Computed values

- UMn2Sn2 in I4/mmm: DFT-PBEsol (remark: not the ground state; without LO-TO splitting) top zone-centre optical mode 244 cm^-1
- BaTeF6 in C2: HSE06+BSE electron–hole binding energy of the lowest direct excitonic state 1.840 eV, optical gap (lowest bright exciton) 4.192 eV, RI at 589 nm (incl. excitons) 1.679
- Fe1 Ta7 in Im-3m: HSE12s mean density of states in a window of roughly ±0.2 eV centred on EF 0.968 states/eV per atom
- Cd1 Cu4 Ni1 in P4/mmm: MACE-MPA-0 (machine-learned potential) (remark: doubtful: it relaxed to a cell whose proportions differ from the given one's by over 8%; without LO-TO splitting) top zone-centre optical mode 226 cm^-1